Calculated properties

formula	space group	functional	remark	mixing energy relative to Mg<sub>3</sub>Y<sub>3</sub>RhAgZn and Mg<sub>3</sub>Y<sub>3</sub>RhAgAu in the P-6 structure [meV per atom]
Ag2 Au1 Mg6 Rh2 Y6 Zn1	P-6	DFT (LDA)	doubtful: it includes the strain energy of another functional's geometry	2.484